According to r2SCAN, the (111) surface of Zr6Co23 (Fm-3m) has a surface formation energy of 2.47 J m⁻².